Calculated properties

Formula & System & Method & Remark & q$_{Bader}$(attacked Si) [e] & Bader charge of the leaving silicon [e] & net Bader charge on the reacting molecule's O [e] & Atoms-in-molecules (AIM) net charge of the transferred hydrogen [e] \\
\hline
hydrogenated amorphous silicon, with 10% H (modelled as H12Si108) & reaction Si-Si + H2O → Si-OH + H-Si of one molecule with one Si-Si bond, at one 2.35 Å bond picked as typical, with the attacked Si bonded to 4 Si, and the leaving Si to 4 Si at angles of 98°, 100° and 102° to the bond, with the molecule beside it, before it reacts & r2SCAN+rVV10 & a learned potential made the glass & 0.02 & 0.12 & -1.31 & 0.58 \\